compound	symmetry	case	functional	remark	result
Mg2SeTe	#166	(11-20) surface plane, 6.0 Å slab	SCAN	-	IP 4.66 eV
CrMn2Si	#123	(110) surface plane, 7.9 Å slab	WC	doubtful	magnetization M 0.20 μB/atom
HfNi4Ga3	#123	-	DFT (PBEsol)	-	electronic density of states near the Fermi level (within about 0.4 eV) 0.531 states/eV per atom
HfTiSnS6	#8	-	HSE06+D3	-	lattice parameter a 13.58 Å; cell parameter along the b axis 3.552 Å; c-axis lattice parameter 8.580 Å; mass per unit volume 4.498 g/cm^3; mean nearest-neighbour distance 2.459 Å; lattice parameter β (conventional cell) 106.5 degrees
In8PAs3Sb4	#6	-	rMS-RPBEl	-	calculated HOMO-LUMO gap 0.000 eV
ilmenite-type ZnGeO3	#148	Ge-site Se, 1/8 substitution	RS-DDH	-	calculated widest band gap in the vicinity of the Fermi level 3.858 eV; calculated HOMO-LUMO gap 3.858 eV
Ag2GaAl6	#12	(100) surface plane, 4.2 Å slab	WC	doubtful: it includes the strain energy of another functional's geometry	surface energy per unit area 1.09 J/m^2
HfWO4	#129	(100) surface plane, 3.5 Å slab	DFT (PBEsol)	-	CBM depth below vacuum 3.58 eV
LaRh4Ge2	P42/mnm	(001) surface, 9.7 Å film	r2SCAN meta-GGA	-	electronic density of states near the Fermi level (within about 0.2 eV) 0.910 states/eV per atom
Ga2SeS	-	Se-site Sb in a sheet, 1/8 substitution	HSE06 hybrid DFT	-	calculated widest band gap in the vicinity of the Fermi level 1.689 eV; calculated HOMO-LUMO gap 0.891 eV; net spin magnetization integrated over the cell 1 μ_B; largest on-site spin moment 0.257 μ_B
Ta2Nb4Si5	C2/c	neutral Nb-on-Ta antisite, 44-atom cell, from the pure elements	MACE-MPA-0 (machine-learned potential)	-	energy of formation -0.16 eV
MnFeCoNi	#119	(100) surface plane, 6.9 Å slab	MEAM (force field)	-	surface energy per unit area 1.99 J/m^2